crystal	functional	remark	result
amorphous Se-Si-Ge (39 at.% Si and 21 at.% Ge, balance Se)	r2SCAN	a learned potential made the glass	static relative permittivity 11.9
amorphous silicon lithium oxide (Si0.95Li0.05O1.925)	r2SCAN+rVV10	a learned potential made the glass	density (d) 2.250 g/cm³; E 67.4 GPa; average cation coordination number 3.98; average nearest-neighbor bond length 1.636 Å; ΔE_f -2.95 eV atom⁻¹
amorphous silicon boron oxide (B/(Si+B) = 0.39)	r2SCAN+rVV10	a learned potential made the glass	density (d) 2.114 g/cm³; E 46.7 GPa; average cation coordination number 3.60; average nearest-neighbor bond length 1.537 Å; ΔE_f -2.82 eV atom⁻¹
amorphous Sb20Ge15Se65	r2SCAN	a learned potential made the glass	static relative permittivity 15.5
amorphous Si3N2OH4 (mass density 2.362 g cm⁻³)	r2SCAN+rVV10	a learned potential made the glass	E 94.5 GPa; average nearest-neighbor bond length 1.713 Å; ΔE_f -0.798 eV atom⁻¹; scalar pressure 7.2 GPa
amorphous SiBON (29 at.% Si, 7.7 at.% B, 50.6 at.% O and 12.7 at.% N)	r2SCAN+rVV10	a learned potential made the glass	density (d) 2.271 g/cm³; E 78.2 GPa; average cation coordination number 3.78; average nearest-neighbor bond length 1.608 Å; ΔE_f -2.44 eV atom⁻¹
amorphous S-Ge-Te (46 at.% Ge and 5 at.% Te, balance S)	r2SCAN+rVV10	a learned potential made the glass	density (d) 3.669 g/cm³; E 30.0 GPa; mean coordination number (MCN) 2.89; average nearest-neighbor bond length 2.354 Å; ΔE_f -0.172 eV atom⁻¹
amorphous lanthanum tantalum hafnium oxide (Ta/(La+Ta+Hf) = 0.17, Hf/(La+Ta+Hf) = 0.1)	r2SCAN with HSE06's shift	a learned potential made the glass	calculated Tauc gap 5.16 eV; optical constant n at 633 nm 2.092